α-cristobalite SiO2(101) with 4.9 single silanols per nm², band of the O-H stretch of OH bonded to Si (one mode per cell) at the reacting site before the step O-SiMe3* + SiH2(NEt2)2 → O-SiH2(NEt2)* + SiMe3(NEt2) (earlier: SiMe3(NMe2) binds at O-H and loses NMe2 as HNMe2), 1.6 nm² cell; rev-vdW-DF2; mean length of the stretching bonds: 0.974 Å